{"formula": "TiN (titanium mononitride)", "case": "F replacing N, 1 in 16", "xc": "DFT-PBEsol", "electronic DOS in a window of about ±0.4 eV centered on the Fermi energy [states/eV per atom]": 0.402}
{"formula": "TiNiSi2(001) surface", "sg": "Pmmn, orthorhombic", "case": "14.5 Å film", "xc": "DFT-PBEsol", "WF [eV]": 3.6}